DFT results

## second intermediate in the aqueous cleavage of the Si-N bond of Si(OSi(OH)3)(OH)2-NHSiH3 (a cluster model of nitride with silica on it) by F⁻ with NH4⁺, 3 further explicit waters, etchant at 1 mol/L, its parts already together, associative path; at this point: adduct
B3LYP-D4/C-PCM results
Si-N distance (bond to the leaving group): 1.971 Å
Si-F distance (new bond): 1.734 Å
angle between the new bond and the bond to the leaving group: 177 degrees